Simulation summary

1. MgGeO₃ ilmenite, In incorporated on the Mg sublattice, substituted fraction x = 1/8: DFT (r2SCAN) ΔE_sub 5.5 eV
2. Ru₂Pt₅AgAl₇ in Cm, no. 8, Ge incorporated on the Al sublattice (site 4 of 7), substituted fraction x = 1/21: DFT (PBEsol) (remark: doubtful: the cells may differ in a second way, such as a distortion that only some of them made, so their differences needn't come from the stated change) D(E) averaged from about 0.4 eV below to about 0.4 eV above E_F 0.600 states/eV per atom